Compound; Space group; Theory; Bulk modulus [GPa]
Sr₂Hf₃O₈; C2/m, #12; r²SCAN+rVV10; 122
MnAuSn; F4̄3m, #216; r2SCAN; 91
Sr₂Bi₂S₅; P3̄m1, #164; r²SCAN+rVV10; 40
La₃Ga₅SiO₁₄ (langasite); P3, #143; r2SCAN; 96